Computed values

InGaZnO4 (amorphous, low density, 5.53 g/cm³), In atom (bonded to 5 O; to 6 O without the defect; 2.52 Å from the defect) at an O vacancy (charge +2; the missing O was bonded to 2 In, 1 Ga and 1 Zn; nearest metals Zn at 2.2 Å, In at 2.5 Å, In at 2.6 Å, Ga at 3.0 Å and Ga at 3.3 Å)
functional: r2SCAN
remark: not checked against measurements; a learned potential made the glass; includes a lasting rearrangement of the glass; without the cell's charged background, about 0.2 eV higher per unit of positive charge; with the core hole its sign may differ
initial-state In 1s binding-energy shift (relative to its element's mean in the defect-free film): 0.28 eV
initial-state In 1s binding-energy shift (relative to the same atom without the defect): 0.11 eV